| formula | case | theory | bond length S-H [Å] | bond length S-C [Å] | bond length S-Si (to the surface) [Å] | height above the adsorbate-free surface's top heavy atom [Å] |
|---|---|---|---|---|---|---|
| clean β-Si3N4(10-10) slab | S atom (bonded to H and C, and to Si of the surface) of intact adsorbed EtSH, adsorbed at an areal density of 0.76/nm² | r²SCAN+rVV10 | 1.35 | 1.86 | 2.29 | 2.6 |